polar o-phase (Pca21) ZrO$_{2}$ (100) film with 6 layers of metal ions and vacuum on both sides, polar c axis, coverage of 2 HF per 26 Å² on each face / r²SCAN+rVV10 (remark: not checked against measurements) / effective CN in cation plane 1, numbered from the surface inward and averaged over both faces: 6.7 / effective CN in cation plane 2, numbered from the surface inward and averaged over both faces: 6.8 / effective CN in cation plane 3, numbered from the surface inward and averaged over both faces: 6.8
free-standing HfO$_{2}$ slab (parent phase: cubic Fm-3m, orientation: (111), cation layers: 3), clean surface, symmetry-constrained / r²SCAN+rVV10 (remark: not checked against measurements; keeps its phase only while its symmetry is held) / effective CN in cation plane 1, numbered from the surface inward and averaged over both faces: 7.0 / effective CN in cation plane 2, numbered from the surface inward and averaged over both faces: 8.0
free-standing Hf$_{0.5}$Zr$_{0.5}$O$_{2}$ slab (parent phase: monoclinic P21/c, orientation: (010), cation layers: 6), hafnium planes alternating with zirconium planes, each surface having 1 oxygen atom(s) per 27 Å² cell replaced with 2 fluorine atoms apiece / r²SCAN+rVV10 (remark: not checked against measurements) / ECoN in cation layer 1 (numbered from the side with the higher vacuum level): 6.0 / ECoN in cation layer 2 (numbered from the side with the higher vacuum level): 6.7 / ECoN in cation layer 3 (numbered from the side with the higher vacuum level): 6.8 / ECoN in cation layer 4 (numbered from the side with the higher vacuum level): 6.7 / ECoN in cation layer 5 (numbered from the side with the higher vacuum level): 6.8 / ECoN in cation layer 6 (numbered from the side with the higher vacuum level): 6.0